{"compound": "SrMg₄Sc", "space_group": "F4̄3m", "method": "BEEF-vdW", "formation enthalpy [eV atom⁻¹]": 0.00}
{"compound": "In₃Ga₅Se₅S₃", "space_group": "P3m1", "system": "-0.75% biaxial strain parallel to (0001)", "method": "r2SCAN+D3(BJ)", "cell volume per atom [Å^3/atom]": 24.9}